Calculated properties

* orthorhombic SiMoN$_{2}$H$_{4}$ (space group Amm2, No. 38), nanosheet, 2-layer: LDA electron affinity 4.80 eV